Calculated properties

According to LAK on r2SCAN geometries, a Zn atom (bonded to 4 O; 3.97 Å from the defect) at an O vacancy (charge 0; the missing O was bonded to 1 In and 3 Zn; nearest metals Zn at 1.3 Å, Zn at 1.5 Å, Zn at 2.1 Å, In at 2.6 Å and In at 3.4 Å) in amorphous ternary oxide containing indium and zinc in a mole ratio of 1 to 5 (remark: such values missed their lab check; a learned potential made the glass; includes a lasting rearrangement of the glass) has a QCC C_Q for Zn-67 of 24.0 MHz. According to LAK on r2SCAN geometries, a Zn atom (bonded to 4 O at 1.92 to 2.00 Å) in amorphous ternary oxide containing gallium and zinc in a mole ratio of 1 to 2 (quenched structure 7, no defects) (remark: such values missed their lab check; a learned potential made the glass) has a QCC C_Q for Zn-67 of 27.6 MHz.